Simulation summary

When LiB in Fd-3m is calculated with HSE06, the computed E<sub>g</sub>^dir is 2.01 eV.
When MnSnTe2 in I41/amd is calculated with r²SCAN, the computed E<sub>g</sub>^dir is 0.20 eV.
We ran HSEsol on BaAg<sub>2</sub>SnTe<sub>4</sub> in I222 and found that its computed E<sub>g</sub>^dir is 0.11 eV, its theoretical density is 6.15 g/cc and its energy relative to competing phases is 17 meV per atom.
When Na2CoMnO4 in P2/m is calculated with r²SCAN, the computed E<sub>g</sub>^dir is 0.77 eV.
When Li<sub>3</sub>SrTaO<sub>5</sub> in P-1 is calculated with HSE06, the computed E<sub>g</sub>^dir is 6.03 eV.
We ran r²SCANh on LiCu<sub>2</sub>PS<sub>4</sub> in Pmn2<sub>1</sub> and found that its computed E<sub>g</sub>^dir is 2.69 eV, its theoretical density is 3.40 g/cc and its energy relative to competing phases is -7 meV per atom.
When Cs<sub>2</sub>Hg<sub>3</sub>Te<sub>4</sub> in Pbcn is calculated with HSE06, the computed E<sub>g</sub>^dir is 1.86 eV.
We ran HSE06 on K4BeP2 in R-3m and found that its computed E<sub>g</sub>^dir is 1.93 eV.